Computed values

- Hg2SeTe (P-4m2), (100) surface, 15.7 Å film: HSE computed band gap 0.62 eV
- CoNi2Se4 (010) surface (C2/m), 3.6-Å-thick slab: GGA-PBEsol density of states N(E) averaged over approximately E_F ± 0.2 eV 0.920 states/eV per atom
- Hf2Zr2NbS10 (P3m1), P(S) defect (site 4 of 10), sublattice concentration 1/30: HISS density of states N(E) averaged over approximately E_F ± 0.4 eV 0.231 states/eV per atom
- wolframite indium orthoniobate, Ga(In) defect, sublattice concentration 1/4: HSE12 computed widest gap in the density of states around E_F 5.269 eV, computed E_LUMO − E_HOMO 5.269 eV
- MnAsS4 (C2/m): r2SCAN+rVV10 volume per atom 19.2 A^3/atom
- Ga5NP2As2 (Imm2), neutral V(P) defect, 30-atom supercell, referenced to the pure elements: r2SCAN+D3(BJ)-ATM+SOC (remark: doubtful: it includes the strain energy of another functional's geometry) ΔE_f 3.47 eV
- WMoGe2Si2 (Amm2), neutral Mo vacancy, 36-atom cell: MS1 density of states N(E) averaged over approximately E_F ± 0.4 eV 0.154 states/eV per atom
- Cd3SeTe2 (Cc), (010) surface, 6.7 Å film: HSE specific surface energy 0.28 J/m²
- Hf4Ti3N7 (R3m), O(N) defect (site 7 of 7), 14.3% O-doped: vdW-DF2 density of states N(E) averaged over approximately E_F ± 0.4 eV 0.404 states/eV per atom
- Nb4Sn3 (I4/mmm), neutral V(Sn) defect (14-fold site), supercell of 35 atoms: HSE density of states N(E) averaged over approximately E_F ± 0.4 eV 0.495 states/eV per atom
- PdAuAg4 (100) surface (C2/m), 4.3-Å-thick slab: AM05 (remark: doubtful: it includes the strain energy of another functional's geometry) specific surface energy 1.30 J/m²
- Pd5Zn4Al (110) surface (P4/mmm), 6.6-Å-thick slab: HSE computed band gap 0.00 eV